| compound | symmetry | case | functional | result |
|---|---|---|---|---|
| tetragonal Ti5W4 | I4/mmm | - | r2SCAN meta-GGA | N(E) within ~0.2 eV of EF 1.342 states/eV per atom |
| Ge5Si4C | Imm2 | +1% biaxial strain in the (001) plane, other dimensions held | GFN1-xTB (tight binding) | N(E) within ~0.2 eV of EF 0.049 states/eV per atom; strain energy per atom 2.631 meV atom⁻¹; average in-plane normal stress (+ tensile, − compressive) 2.090 GPa |